DFT results

With DFT-PBEsol, we obtain for the (101) Sn4CuTi surface in P4/mcc (8.4 Å thick film) a density of states within about 0.2 eV of the Fermi level of 0.774 states/eV per atom.
With DFT-r2SCAN, we obtain for the (11-20) LiBC surface in P6_3/mmc (4.1 Å thick film) a surface energy of 3.1 J/m².